Calculated properties

[HSE06 ΔSCF on r2SCAN geometries] amorphous Ga2O3, O atom (neighbours Ga at 1.86 Å (which has 4 O), Ga at 1.91 Å (4 O), Ga at 2.03 Å (5 O); 3.89 Å from the defect) at interstitial H (charge -1; as H on metal; nearest metals Ga at 1.6 Å, Ga at 1.9 Å, Ga at 2.8 Å, Ga at 2.9 Å and Ga at 2.9 Å) (remark: not checked against measurements; a learned potential made the glass; usually not the lowest form at this charge; without the cell's charged background, about 0.2 eV higher per unit of positive charge): core-level O 1s binding-energy shift (relative to its element's mean in the defect-free film) = -0.26 eV
[HSE06 on r2SCAN geometries] amorphous In-Ga-Zn oxide (In:Ga:Zn = 2:2:1), O atom (bonded to 2 In, 1 Ga and 1 Zn; 2.70 Å from the defect) at interstitial H (charge -1; as H on metal; nearest metals Ga at 1.7 Å, Zn at 1.7 Å, In at 3.0 Å, Ga at 3.0 Å and In at 3.2 Å) (remark: such values missed their lab check; a learned potential made the glass; usually not the lowest form at this charge; includes a lasting rearrangement of the glass; the sign means little, as η is near 1): quadrupole coupling C_Q of ¹⁷O = 1.80 MHz
[r2SCAN] amorphous InGaZnO4, O atom (bonded to 3 In and 1 Ga; 3.47 Å from the defect) at an O vacancy holding two H (charge +2; as one H on metal and a hydroxyl; the missing O was bonded to 2 In, 1 Ga and 1 Zn; nearest metals In at 2.0 Å, Zn at 2.1 Å, Ga at 2.3 Å, In at 2.8 Å and Zn at 3.2 Å) (remark: such values missed their lab check; a learned potential made the glass; the sign means little, as η is near 1): quadrupole coupling C_Q of ¹⁷O = -1.52 MHz, field-gradient asymmetry η = 0.93
[PBEsol] Si substituting for Al at the Σ5 (310)[001] symmetric tilt grain boundary in L12 Al3Sc, 0.95 at/nm² of solute (remark: not checked against measurements): segregation energy from the same sort of site in bulk Al3Sc (negative if bound) (most stable site) = -0.49 eV
[r2SCAN+rVV10//rev-vdW-DF2] bond-breaking step that turns adsorbed AlFI2 into adsorbed AlI2 plus fluorine adatom on Al/Ir-terminated IrAl(110) (remark: this method puts whole depositions too far uphill): reaction energy (each species adsorbed separately) = 1.55 eV
[r2SCAN] iridium (Ir), interstitial C (C_i) diffusion, path: the lowest for long-range travel (remark: the same calculation in PBEsol missed its lab check): migration volume (positive if pressure raises the barrier) = 2.7 Å³, slope of the migration barrier with tensile biaxial strain in the (111) plane (minimum over orientations) = -298 meV/%, slope of the migration barrier with tensile biaxial strain in the (111) plane (maximum over orientations) = -27 meV/%, slope of the migration barrier with tensile strain under uniaxial stress along [100] = -28 meV/%
[r2SCAN+rVV10] (-111) surface of β-ZrF4, ligand transfer F* + HCl → Cl* + HF, which hands Cl to a top Zr atom (originally bonded to 6 F), A = 1.80 nm² per surface cell: Bader charge of the reacting Zr atom at the transition state = 2.87 e, Bader charge of the reacting F atom at the transition state = -0.69 e, Bader charge of the reacting H atom at the transition state = 0.55 e, Bader charge of the reacting Cl atom at the transition state = -0.52 e
[r2SCAN-D4//ωB97X-D3(BJ)] gaseous ZnMe(CH2Ph), name: (benzyl)(methyl)zinc (remark: not checked against measurements): adiabatic ionization energy = 7.40 eV
[r2SCAN+rVV10] amorphous Si2N2O with 1.7 NH2, 3.4 OH and 3.4 NH per nm², reaction O-H* + HfCp(NMe2)3 → O-Hf(C5H5)(NMe2)2* + HNMe2 (HfCp(NMe2)3 = (cyclopentadienyl)tris(dimethylamido)hafnium), 1.18 nm² cell (remark: one patch of a glass that a learned potential made; the slab has a lower form): H-N distance at the transition state (a bond that the reaction forms) = 1.23 Å, Hf-O distance at the transition state (a bond that the reaction forms) = 3.40 Å, O-H distance at the transition state (a bond that the reaction breaks) = 1.27 Å, Hf-N distance at the transition state (a bond that the reaction breaks) = 2.19 Å, lower bound on the transition state's imaginary frequency = 421 cm-1, zero-point correction to the transition-state energy (relative to the separated reactants) = -0.01 eV
[B3LYP-D4/C-PCM] second intermediate in the aqueous cleavage of the Ge-Ge bond of Ge(OH)3-GeH3 (a cluster model of germanium) by HF, 3 further explicit waters, etchant at 1 mol/L, associative path; at this point: with the bond broken and a new group on the center: Ge-Ge distance (bond to the leaving group) = 4.190 Å, Ge-F distance (new bond) = 1.759 Å, angle between the new bond and the bond to the leaving group = 152 degrees
[rev-vdW-DF2] HNMe2 adsorbed on bare CoSi2(111), ending in a Si-Co-Si trilayer, adsorbed as the whole molecule, 0.91 per square nanometre: shortest bond from adsorbate N to surface Si = 2.01 Å
[ωB97M-V//ωB97X-D3(BJ)] the gas-phase dissociation Ru(EtCp)(dmpd)⁺ → Ru(dmpd) + EtCp⁺, dmpd: 2,4-dimethylpentadienyl (remark: not checked against measurements; a ground state's spin is unsure): dissociation energy at 0 K = 6.78 eV